Within VASP (PBEsol with hybrid band edges), SnSe, doped with 10^19.3 cm⁻³ K, grown at 625 °C with anion share 0.7 is found to have a common logarithm of the number of holes per cubic centimeter of 19.39, a log₁₀ of the concentration of compensating charges in cm⁻³ of 15.75, a decimal logarithm of the solubility in atoms per cubic centimetre of 20.02 and a thermodynamic supersaturation of -0.261 eV. Ge, doped with 10^20.15 cm⁻³ Ga, grown at 750 °C was studied in our DFT code (r2SCAN), where its common logarithm of the number of holes per cubic centimeter equals 20.15, its acceptor ionisation energy equals 0.00847 eV, its decimal logarithm of the solubility in atoms per cubic centimetre equals 20.85 and its thermodynamic supersaturation equals -0.531 eV.